| Compound | Space group | Method | Calculated band gap [eV] |
|---|---|---|---|
| Ga1 N5 Sc3 Y1 | Cm | DFT (PBE) | 0.5 |